Computed values

Formula  System  Theory  Harmonic wavenumber (64-site cell, one k-point) [cm-1]
silicon  sulfur on a lattice site adjacent to oxygen in an interstitial position, charge +2, Cs symmetry, local vibrational mode: the highest of 2, an asymmetric Si-O-Si stretch  PBEsol at r2SCAN's lattice  1073